Crystal & Symmetry & System & Method & Result \\
\hline
AsSbSe2Te & - & sheet & PBE & mean distance to the nearest neighbour 2.794 Å; height between the outermost atoms 6.966 Å; lattice constant a 4.013 Å; mean distance from the As site to its 3 nearest neighbours 2.685 Å \\
SiGe & P3m1 & [1-100]–[0001] shear strain: +0.75% & PBEsol & mean distance to the nearest neighbour 2.390 Å; shortest distance from Ge to its first shell of neighbours 2.385 Å; longest distance from Ge to its first shell of neighbours 2.421 Å \\